{"formula": "Ca2Au7Ge2", "sg": "C2/m", "xc": "r²SCAN", "gold 5d occupation number per atom": 9.7, "band center ε_5d − EF of occupied Au states [eV]": -4.68, "germanium 4s occupation number per atom": 1.7, "band center ε_4s − EF of occupied Ge states [eV]": -8.74, "germanium 4p occupation number per atom": 3.2, "band center ε_4p − EF of occupied Ge states [eV]": -3.60}